Ga6N3P2As (No. 6) by HSE12s → density of states within about 0.4 eV of the Fermi level 0.011 states/eV per atom
BaZn, (110) film, about 11 Å thick, with La for the outermost Ba by GGA-PBEsol → mean distance to the nearest neighbour 3.185 Å, height between the outermost atoms 7.979 Å, distance from a replaced site to the nearest atom of the rest of the film 3.025 Å
KSnFI2 (P21/m), sheet, 1 layer by DFT-LDA → ionization energy 5.67 eV
In4Sr2Ba3(10-11) surface (No. 164), film 18.4 angstroms in thickness by r2SCAN meta-GGA → surface energy 0.55 J/m2
In8P3AsSb4 (No. 6), neutral In vacancy defect (v_In) (site 3 of 8), 32-atom cell, chemical potentials of the pure elements by r2SCAN meta-GGA → defect formation energy 3.13 eV
Rh2NiAl (Fm-3m) by PET-OMat-S (machine-learned potential) → volume 13.1 Å³/atom
CrVCl4I2 (No. 12) by optPBE-vdW (remark: not the ground state) → volume 29.2 Å³/atom
AlGa3La3 (No. 2), neutral Al antisite on the La site (Al_La) (next to 2 Al, 6 Ga and 4 La), 28-site supercell by r2SCAN meta-GGA → mean outward shift of the defect site's first shell of neighbours 0.030 Å
ZnZr5(110) surface (No. 123), film 8.9 angstroms in thickness by PET-MAD-S 1.6 (machine-learned potential) → surface energy 1.67 J/m2
Hf2Ta2C3N (Pmmm), neutral N-on-C antisite (next to 2 Hf and 4 Ta), 32-atom cell by r2SCAN meta-GGA → density of states within about 0.4 eV of the Fermi level 0.241 states/eV per atom
Sc10Ge3Te3 (No. 189), Zr substituting for Sc (Zr_Sc) (next to 3 Ge, 10 Sc and 2 Te), on 1 of 20 sublattice sites by r2SCAN meta-GGA → lattice constant a 8.222 Å, lattice constant c 5.807 Å, mean distance from the doped site to its 15 nearest neighbours 3.308 Å, change in volume per atom -0.282 %
SnInLaCa3Ge4 (No. 6) by GGA-PBEsol → energy of formation -0.67 eV/atom
ordered Cd0.5Hg0.5O(11-20) surface (No. 166), film 7.0 angstroms in thickness by HSE06 hybrid DFT → surface energy 0.40 J/m2
Ni3Sr2(110) surface (No. 64), film 6.7 angstroms in thickness by r2SCAN meta-GGA → work function 2.76 eV
PdRh5(110) surface (No. 123), film 3.8 angstroms in thickness by HSE06 hybrid DFT → density of states within about 0.2 eV of the Fermi level 1.339 states/eV per atom
ordered LaGa0.5Al3.5 (No. 99), neutral Ga self-interstitial (Ga_i), 30-site supercell by MS-PBEl → density of states within about 0.4 eV of the Fermi level 0.468 states/eV per atom